DFT results

UPdSi (No. 62); r²SCAN; net magnetic moment 0.00 μB/atom